{"formula": "glassy Ga₂O₃", "case": "reaction Ga-O + HCl → Ga-Cl + H-O of one molecule with one Ga-O bond, scission of a representative 1.84 Å bond, with 4 O around the attacked gallium and 3 Ga around the leaving oxygen, whose other bonds lie 114° and 114° from it", "xc": "PBE0-D3(BJ) on r²SCAN+rVV10 geometries", "remark": "a learned potential made the glass", "calculated E_g(Γ) before the molecule arrives [eV]": 4.52}
{"formula": "reduced-density amorphous InGaZnO₄ (ρ = 5.24 g cm⁻³)", "case": "O atom (neighbours Ga at 1.84 Å (which has 4 O), In at 2.08 Å (5 O), In at 2.18 Å (5 O)), pristine structure from quench run 6, 1 eV line broadening, absolute energy scale set by the measured peak of ZnO", "xc": "r²SCAN with a full core hole", "remark": "such values missed their lab check; a learned potential made the glass", "O K-edge XANES onset energy at σ = 0.25 Mb [eV]": 531.98, "O K-edge XAS centroid (528–548 eV) [eV]": 538.27, "O K-edge XAS peak position (1st of 3 peaks) [eV]": 533.7, "energy of the 2nd of 3 maxima in the oxygen K-edge X-ray absorption spectrum [eV]": 536.3, "oxygen K-edge NEXAFS peak position (3rd peak out of 3) [eV]": 546.5}
{"formula": "amorphous gallium-zinc oxide (1:2 Ga:Zn)", "case": "O atom (bonded to 2 Ga and 2 Zn; 3.79 Å from the defect) at an O vacancy (charge 0; the missing O was bonded to 4 Zn; nearest metals Zn at 1.7 Å, Zn at 1.8 Å, Zn at 2.0 Å, Zn at 3.1 Å and Zn at 3.3 Å)", "xc": "LAK on r²SCAN geometries", "remark": "such values missed their lab check; a learned potential made the glass", "C_Q(¹⁷O) [MHz]": -3.16}
{"formula": "gaseous CoF(CO)2", "case": "name: dicarbonylfluorocobalt", "xc": "binary-encounter-Bethe (BEB) theory on G0W0 levels//ωB97X-D3(BJ)", "remark": "not checked against measurements", "electron-impact total ionization cross section (TICS) at 70 eV [Å²]": 10.4, "electron-impact total ionization cross section (TICS) at 100 eV [Å²]": 10.9, "electron-impact total ionization cross section (TICS) at 200 eV [Å²]": 9.98, "electron-impact total ionization cross section (TICS) at 500 eV [Å²]": 6.66, "electron-impact total ionization cross section (TICS) at 1000 eV [Å²]": 4.28}
{"formula": "HfN (hafnium nitride)", "sg": "Fm3̄m, #225", "case": "calcium diffusion by exchange with a vacancy, Hf sublattice, paired with V_Hf, rich limits at the elemental references or the onset of spontaneous vacancy formation, other compounds not considered", "xc": "r²SCAN", "remark": "this method missed its lab check; diffusion in real samples may be far faster", "Q with thermal equilibrium vacancies (Hf-rich limit) [eV]": 5.62, "Q with thermal equilibrium vacancies (N-rich limit) [eV]": 4.73}
{"formula": "zinc blende gallium phosphide", "case": "silicon substituting for gallium paired with oxygen substituting for phosphorus (SiGa–OP), charge state 0, Cs symmetry", "xc": "PBEsol at r²SCAN's lattice", "Si–O bond length at the defect (64-site supercell, single k-point) [Å]": 1.639}
{"formula": "near-interfacial Au_Si defect with H incorporated in Si₄O₅N₂-on-Si(001)", "case": "in the silicon, 3.4 Å away from interface 1", "xc": "HSE", "remark": "one site in one model", "net spin magnetic moment in charge state +1 [Bohr magnetons]": 1, "largest Hirshfeld atomic magnetic moment, on Si, in charge state +1 [Bohr magnetons]": 0.20}
{"formula": "tetragonal (P42/nmc) Hf₀.₅Zr₀.₅O₂:Sr with Sr at a cation-site fraction of 6.25% and compensating V_O at an O-site fraction of 3.12%", "case": "film constrained in plane to the (111) net of the polar phase, biaxially strained by 0%, own lowest-energy orientation, alloy modeled by one Hf₁₅Zr₁₅Sr₂O₆₂ SQS", "xc": "DFT-LDA", "remark": "not checked against measurements; the tetragonal cell is distorted, and is tetragonal only on average", "calculated bandgap (counting any defect levels) [eV]": 3.95}
{"formula": "rutile (titanium dioxide)", "case": "platinum substituting for titanium (PtTi), charge -1, spin 1/2, about D2h symmetry, nucleus: O with 3 Ti at 1.95 Å, 4.55 Å from the atom with the most spin, mean of 2 alike", "xc": "HSE", "¹⁷O A-tensor eigenvalue of smallest magnitude [MHz]": 0.45, "¹⁷O A-tensor eigenvalue of intermediate magnitude [MHz]": -0.60, "¹⁷O principal hyperfine coupling constant (largest in magnitude) [MHz]": -3.38, "core-polarization contribution to the ¹⁷O isotropic hyperfine coupling constant [MHz]": -0.66}
{"formula": "Ni interstitial in a-TiO₂", "case": "total charge +2, E_F halfway between the band edges, sample mean over cells with the metal at each cell's lowest-energy site", "xc": "PBEsol on r²SCAN geometries", "remark": "not checked against measurements; a learned potential made the glass", "heat of solution relative to bulk Ni [eV]": -0.48, "solution energy with a gas-phase Ni atom as reference [eV]": -5.94}
{"formula": "loss of one H atom from adsorbed CH₃OH to the Ir(211) surface, leaving CH₂OH* and H*, at a fluorine precoverage of 12.8 atoms per nm²", "case": "surface cell area 1.09 nm²", "xc": "RPBE//rev-vdW-DF2", "remark": "any barrier to entering the layer is left out", "E_TS relative to the gas-phase reactant [eV]": -0.12}
{"formula": "hydrogen-passivated germanium (110) surface outside the reaction site", "case": "reaction SnH3* + H* → SnH2* + H2(g) (elimination from an adsorbed fragment; the group's H leaves with the other site's H) at two bonded surface atoms (Ge-SnH3 and Ge-H), 1.36 nm² surface cell", "xc": "r²SCAN+rVV10", "remark": "not checked against measurements", "activation barrier [eV]": 1.48, "energy barrier of the reverse surface reaction, from adsorbed products [eV]": 0.33}
{"formula": "a parallel bilayer of WSi2N4 sliding from AbBcBbA BcCaCcB to AbBcBbA CaAbAaC stacking", "case": "at -2% biaxial strain, sites lettered from the bottom, anions in capitals", "xc": "rev-vdW-DF2", "remark": "not checked against measurements", "shear domain wall energy γ_DW from the Frenkel-Kontorova model [eV/nm]": 1.497, "tensile domain wall energy γ_DW from the Frenkel-Kontorova model [eV/nm]": 2.548, "Frenkel–Kontorova width of a tensile-type domain wall [nm]": 13.79}
{"formula": "a-InGaZnO (In:Ga:Zn = 2:1:3)", "case": "O atom (bonded to 1 In and 3 Zn; 3.62 Å from the defect) at an O vacancy holding two H (charge 0; as two H on metals; the missing O was bonded to 3 In and 1 Zn; nearest metals In at 2.0 Å, Zn at 2.3 Å, In at 2.5 Å, In at 2.5 Å and Zn at 2.6 Å)", "xc": "r²SCAN", "remark": "such values missed their lab check; a learned potential made the glass", "C_Q(¹⁷O) [MHz]": 2.81, "EFG asymmetry parameter η": 0.83}
{"formula": "tetragonal strontium titanate", "sg": "I4/mcm, #140", "case": "oxygen vacancy defect paired with magnesium substituting for titanium (VO–MgTi), charge +1, spin 1/2, on the O site with 4 Sr and 2 Ti at a mean 2.49 Å, about C1 symmetry, nucleus: Sr with 12 O at 2.63 to 2.93 Å, 2.89 Å from the atom with the most spin", "xc": "r²SCAN on HSE06 geometries", "remark": "this charge is never the stable one; some of the distortion may be the host's own; the sign means little, as η is near 1", "⁸⁷Sr quadrupolar coupling constant C_Q [MHz]": 20.8}
{"formula": "Sb on the Si site at the Pnma NiSi(010)/bilayer graphene coincidence interface", "case": "area per solute 1.13 nm², commensurate at 4:21 surface cells, twist angle of 12.6°, in-plane strains of 2.4% and 1% in the graphene", "xc": "RPBE+D4", "remark": "the same calculation in r2SCAN missed its lab check; an idealized interface, with no sites tried inside the graphene", "ΔW_sep per solute atom (Rice-Wang), solute on the NiSi fracture surface, negative for embrittlement [eV]": -0.01}
{"formula": "cubic gallium antimonide", "case": "potassium substituting for gallium (KGa), chemical potentials referenced to the elemental phases", "xc": "HSE", "remark": "an unsure finite-size correction; not converged with the cell's size; not checked against measurements", "defect formation energy with E_F halfway between the VBM and CBM [eV]": 2.59, "thermodynamically stable charge state at E_F = E_VBM + E_g/2 [e]": -2, "formation energy E_f of the defect with charge 0 for a Fermi level at the top of the valence band [eV]": 2.77, "formation energy E_f of the defect with charge -2 for a Fermi level at the top of the valence band [eV]": 3.47}
{"formula": "gaseous BCpCl2", "case": "name: dichloro(cyclopentadienyl)borane", "xc": "binary-encounter-Bethe (BEB) theory on Hartree-Fock orbitals with an ωB97M-V threshold", "remark": "this method missed its lab check", "total electron-impact ionization cross section at the peak [Å²]": 18.1}
{"formula": "reaction Rh(MeCp)(chd)* + O* → Rh(chd)* + cyclo[C(CH3)(O)CHCHCHCH]* on Rh(111) precovered with 7.6 O per nm²", "case": "1.57 nm² cell, chd: 1,3-cyclohexadiene", "xc": "r²SCAN+rVV10//rev-vdW-DF2", "remark": "the same calculation in rev-vdW-DF2 missed its lab check on clean surfaces' barriers; includes a transfer of charge that depends on the cell, and is probably overstated; the layer has a lower arrangement that the search missed; the barrier may be too high, as the path starts above the reactants' lowest state; the layer rearranges into a higher form than its reference, and a lower one may exist; the search may have missed a lower arrangement of the layer; the path may rise further; only an estimate, as no saddle converged; the slab's lower magnetic state isn't used", "activation energy relative to the separately adsorbed reactants [eV]": 1.58}
{"formula": "one adsorbed H atom on an V(110) substrate", "xc": "GGA-PBEsol", "remark": "not checked against measurements", "adsorption energy referenced to the isolated gas-phase atom (negative if bound) [eV]": -3.447}
{"formula": "hydroxylated α-Al₂O₃(0001) (15.3 bridging OH/nm²)", "case": "band of the O-H stretch of weakly hydrogen-bonded OH bonded to two Al (one mode per cell) at the reacting site after the step O-H* + SiPh(OMe)3 → O-SiPh(OMe)2* + MeOH, cell area 1.4 nm²", "xc": "GGA-PBEsol", "remark": "not checked against measurements; the product may have lower forms; rough, from few k-points", "in-plane infrared intensity I_x + I_y per cell [km/mol]": 18}
{"formula": "clean (100) surface of TiN", "case": "surface Ti atom (bonded to H and 5 N; level with the adsorbate-free surface's top heavy atom) beside the adsorbed product of the step H2O → OH* + H* (H2O dissociates at a bond to H), adsorbed at a surface density of 0.86 × 10¹⁴ per cm²", "xc": "r²SCAN on r²SCAN+rVV10 geometries", "remark": "the product may have lower forms", "initial-state Bader charge of Ti (no core hole) [e]": 1.88, "Bader charge on Ti in the core-hole state, including the charge of the hole [e]": 1.50}
{"formula": "wurtzite zinc oxide", "sg": "P6₃mc, #186", "case": "palladium substituting for zinc (PdZn), charge -1, spin 1/2, about Cs symmetry, nucleus: O with 4 Zn at 1.98 to 1.99 Å, 3.09 Å from the atom with the most spin", "xc": "r²SCAN on HSE06 geometries", "¹⁷O C_Q [MHz]": 0.55, "local spin population from Voronoi analysis [electrons]": 0.026}
{"formula": "6-layer WS₂ multilayer stacked AbA BcB CaC AbA BcB AbA from the bottom up", "case": "stacking notation starts at the bottom, capitals mark anions", "xc": "rev-vdW-DF2", "remark": "not checked against measurements", "a (fixed at the monolayer value) [Å]": 3.170, "potential step (top vacuum minus bottom vacuum) [mV]": -183.2, "2D sheet polarization normal to the plane (positive toward the top) [pC/m]": -1.622}